Formula & Symmetry & System & Method & Result \\
\hline
In₅Al₂P₄As₃ & R3m, #160 & - & HSE & lattice parameter a 4.146 Å; length of lattice vector c 71.24 Å; theoretical density 4.588 g cm⁻³; avg. NN distance rNN 2.505 Å; min. As–1NN distance 2.448 Å; longest As–neighbour distance in the first coordination sphere 2.643 Å \\
PdPtNi₂Ge₂ & P4mm, #99 & - & r²SCAN & ρ0λ along c 35.29 10⁻¹⁶ Ω m² \\
ZnCdHfO4 & Amm2 & - & GGA-PBEsol & effective mass of electrons 0.27 m₀ \\
TaNbCo₆ & Fm3̄m, #225 & - & HSE & calculated E_gap 0.00 eV \\
wurtsalt ZnZrN2 & P3m1 & +1.5% biaxial strain in the (0001) plane & HSE & calculated minimum direct band gap 3.787 eV \\
Be₂CdZnTe₂Se₂ & Pmm2, #25 & - & GGA-PBEsol & hole eff. mass (directional harmonic avg.) 0.242 m₀; isotropic shear modulus μ (Hill approximation) 28.44 GPa; VRH Young's modulus 73.45 GPa; VRH Poisson's ratio 0.291; longitudinal sound speed in the polycrystalline material 4.230 km/s \\
Mg₂RuGa₃ & R3̄m, #166 & (0001)-plane biaxial strain: -1% & MS-PBEl & calculated E_gap 0.00 eV \\
RbK₃I₄Br₂Cl₂ & P1, #1 & - & HSE & average volume per atom 42.1 A^3/atom \\